{"formula": "HfZrTi4N6", "sg": "P3m1, #156", "xc": "HSE", "density of electronic states g(E) within roughly 0.4 eV on either side of the Fermi level [states/eV per atom]": 0.314}
{"formula": "LaYRu4", "sg": "F-43m", "case": "neutral Ru-on-Y antisite, 24-atom cell", "xc": "r²SCAN", "density of electronic states g(E) within roughly 0.4 eV on either side of the Fermi level [states/eV per atom]": 1.366}
{"formula": "NbWTi2O8", "sg": "Pmmm", "case": "Hf substituting for Ti (site 1 of 2), 1 in 6", "xc": "GGA-PBEsol", "density of electronic states g(E) within roughly 0.4 eV on either side of the Fermi level [states/eV per atom]": 0.517}
{"formula": "LaCo2B2", "sg": "I4/mmm, #139", "case": "V_La^0, 25-atom cell", "xc": "DFT-LDA", "density of electronic states g(E) within roughly 0.4 eV on either side of the Fermi level [states/eV per atom]": 0.424}
{"formula": "CaCu2O3", "sg": "Pmmn, #59", "xc": "r²SCAN", "density of electronic states g(E) within roughly 0.4 eV on either side of the Fermi level [states/eV per atom]": 0.273}
{"formula": "δ-tungsten mononitride", "sg": "P-6m2, #187", "case": "F_N, 25% F", "xc": "GGA-PBEsol", "density of electronic states g(E) within roughly 0.4 eV on either side of the Fermi level [states/eV per atom]": 0.438}
{"formula": "La2NiS", "sg": "Cmcm, #63", "case": "V_La^0 (7-fold site), 32-atom cell", "xc": "HSE", "density of electronic states g(E) within roughly 0.4 eV on either side of the Fermi level [states/eV per atom]": 0.537}
{"formula": "HfCuAl2", "sg": "P4/mmm, #123", "case": "Cu_Hf^0, 32-atom cell", "xc": "r²SCAN+SOC", "density of electronic states g(E) within roughly 0.4 eV on either side of the Fermi level [states/eV per atom]": 0.360}
{"formula": "SrIrZn2", "sg": "R3m, #160", "case": "La_Sr, 1 in 8", "xc": "HSE", "remark": "doubtful", "density of electronic states g(E) within roughly 0.4 eV on either side of the Fermi level [states/eV per atom]": 0.377}
{"formula": "ScTiCu4GaAl", "sg": "P4/mmm, #123", "case": "V_Al^0, 32-atom cell", "xc": "GGA-PBEsol", "density of electronic states g(E) within roughly 0.4 eV on either side of the Fermi level [states/eV per atom]": 0.387}
{"formula": "Ta3Nb2TiC6", "sg": "P-1, #2", "case": "Si_C (next to 2 Nb, 3 Ta and 1 Ti), 1 in 12", "xc": "r²SCAN+SOC", "density of electronic states g(E) within roughly 0.4 eV on either side of the Fermi level [states/eV per atom]": 0.324}
{"formula": "Ir2Co2PtAl5", "sg": "P-1, #2", "case": "Si_Al (next to 6 Al, 3 Co, 4 Ir and 1 Pt), 1 in 15", "xc": "r²SCAN+SOC", "density of electronic states g(E) within roughly 0.4 eV on either side of the Fermi level [states/eV per atom]": 0.325}
{"formula": "W2Ti3V3Si8", "sg": "Pmm2, #25", "xc": "OFR2", "density of electronic states g(E) within roughly 0.4 eV on either side of the Fermi level [states/eV per atom]": 0.569}
{"formula": "FeCo4Ni7", "sg": "P-1", "xc": "GGA-PBEsol", "density of electronic states g(E) within roughly 0.4 eV on either side of the Fermi level [states/eV per atom]": 1.102, "spin polarization ratio near the Fermi energy [%]": -61.45, "polycrystalline shear modulus in the Voigt-Reuss-Hill approximation [GPa]": 114.8, "polycrystalline Young's modulus (Hill) [GPa]": 295.7, "maximum site-projected spin moment [Bohr magnetons]": 2.689, "Hill-averaged Poisson ratio": 0.287}
{"formula": "Ca3Pt7Zn2", "sg": "C2/m", "case": "neutral Pt vacancy (7-fold site), 36-atom cell", "xc": "HISS", "density of electronic states g(E) within roughly 0.4 eV on either side of the Fermi level [states/eV per atom]": 0.349}
{"formula": "IrRh7", "sg": "Fm-3m, #225", "case": "V_Ir^0, 32-atom cell", "xc": "GGA-PBEsol", "density of electronic states g(E) within roughly 0.4 eV on either side of the Fermi level [states/eV per atom]": 1.289}